A surface Mo atom (bonded to 2 O and 10 Mo, and to O of the adsorbate; 1.1 Å below the adsorbate-free surface's top heavy atom) beside intact adsorbed AlMe2(OiPr) on Mo(110) slab with a p(2×1) array of O adatoms in threefold-coordinated hollows (½ monolayer) (coverage 0.89 per nm²) was studied in r²SCAN on r²SCAN+rVV10 geometries (remark: at best metastable, as a reacted form is lower), where its initial-state Bader charge of Mo (no core hole) equals 0.71 e and its final-state partial charge on Mo from Bader analysis, including the charge of the core hole equals 0.25 e.